First-principles data

A two-dimensional (2D) nanosheet of ordered InTe0.25S0.25Se0.5 in Cm (1 layer thick) was studied in PBE+D3(BJ), where its directionally averaged hole effective mass (harmonic mean) equals 0.251 mₑ.

Sn2SSe3 in P2/m was studied in HSE, where its calculated largest energy gap near the Fermi level equals 1.327 eV and its calculated HOMO-LUMO gap equals 1.327 eV.

Within GGA-PBEsol, hafnium orthosilicate(10-10) in P63mc (t_film = 5.1 Å) is found to have a calculated E_g (direct) of 4.643 eV.

SnPb3Te4 in Pm-3m was studied in r²SCAN+rVV10, where its atomic volume equals 33.6 A^3/atom.

the Y-Ag-Mg compound YAgMg in P-62m was studied in r²SCAN, where its average DOS within approximately ±0.4 eV of the Fermi level equals 0.818 states/eV per atom.

ordered In0.5Ga0.5AlO3 in R3 was studied in SevenNet-l3i5 (machine-learned potential), where its bulk modulus K equals 193 GPa.

Within DFT-LDA, PtSSe in C2/m (remark: doubtful) is found to have an average DOS within approximately ±0.2 eV of the Fermi level of 0.140 states/eV per atom.

Indium incorporated on the tin sublattice (In_{Sn}) in barium orthostannate in Pbam (substitution level 1/4) was studied in r²SCAN, where its substitution energy E_sub equals 2.02 eV.

The (11-20) surface of La2Au2SnAs in P-6m2 (4.7 Å film) was studied in GGA-PBE, where its ⟨d_NN⟩ equals 2.888 Å, its extent of the slab's atomic coordinates along the surface normal equals 3.132 Å and its minimum distance between any two atoms equals 2.776 Å.

A slab model of the (001) surface of SrSnP (strontium tin phosphide) (around 9 Å in thickness, indices relative to the ordered structure's axes) was studied in GGA-PBEsol, where its calculated band gap equals 0.00 eV.

Within DFT-LDA, a slab model of the (0001) surface of silicon nitride (thickness ≈ 7 Å, Sb substituted for the outermost N) is found to have an EA of 3.75 eV.

Within GGA-PBEsol, a neutral N vacancy in HfN in I4/mmm (under -1% of biaxial strain in the (001) plane, 32-atom cell, Hf-rich) is found to have a ΔE_f of -0.34 eV.

Indium incorporated on the zinc sublattice (In_{Zn}) in CdZn2O3 (cadmium zinc oxide) in Imm2 (substitution level 1/10) was studied in r²SCAN (remark: doubtful: it includes the strain energy of another functional's geometry), where its substitution energy E_sub equals 0.21 eV.

A (001) slab of TaNb2C3 (tantalum niobium carbide) in Immm (t_film = 4.8 Å) was studied in GGA-PBE, where its work function φ equals 3.96 eV.

Within r²SCAN, the (11-20) surface of Si3Ge2Sn in P3m1 (6.0 Å film, hydrogen-capped) is found to have an E_vac − E_VBM of 4.88 eV.

LCO(11-20) in P63mc (t_film = 5.7 Å) was studied in revTPSS, where its calculated band gap equals 0.18 eV.

Nitrogen incorporated on the carbon sublattice (N_{C}) in Si2GeC in P63mc (substitution level 1/8) was studied in GGA-PBE, where its a-axis length equals 3.495 Å, its unit-cell edge length c equals 11.81 Å, its average bond length at the dopant site (4 nearest neighbors) equals 2.074 Å and its relative change in mean atomic volume equals 0.765 %.

ordered Cd0.25Mg0.75O in Pm was studied in MACE-MPA-0 (machine-learned potential), where its atomic volume equals 13.2 A^3/atom.

A slab model of the (110) surface of indium (~13 Å thick) was studied in PW91, where its calculated band gap equals 0.00 eV.

Within GGA-PBE, the (001) surface of GaSb in Pa-3 (11.3 Å film) is found to have a ⟨d_NN⟩ of 2.647 Å, an extent of the slab's atomic coordinates along the surface normal of 9.845 Å and a minimum distance between any two atoms of 2.617 Å.

Within PBE+D3, a (110) slab of Li-Zn compound LiZn in Pm-3m (t_film = 8.6 Å) (remark: doubtful: it includes the strain energy of another functional's geometry) is found to have a surface energy per unit area of 0.99 J/m2.

Within r²SCAN, PbSiGe2 in I-42d is found to have a formation energy of 0.15 eV/atom.

Experimentally, WSe2 (P63/mmc) has a = 3.282, c = 12.937 Å (2H). Within PBE+D3(BJ), 2H-WSe2 in P63/mmc is found to have an a-axis length of 3.281 Å and a unit-cell edge length c of 12.78 Å.

A neutral indium vacancy defect (Vac_{In}) in a sheet of indium monotelluride (supercell of 36 atoms) was studied in r²SCAN+rVV10 (remark: doubtful: the moment doesn't fit the electron count, so bands are partly filled on this k-mesh), where its total spin moment per cell equals 0.814 μB and its highest spin moment of any atom equals 0.020 μB.